Task: estimate the HSE06 result for As1 B4 N2 P1 (R3m) (ε_[11-20] = +1.6%, uniaxial).
Answer: volume per atom 9.2 Å3/atom